First-principles data

When monoclinic tantalum dioxide (P2$_{1}$/c, monoclinic) is calculated with DFT-r2SCAN, the shortest interatomic distance involving Ta is 1.948 Å.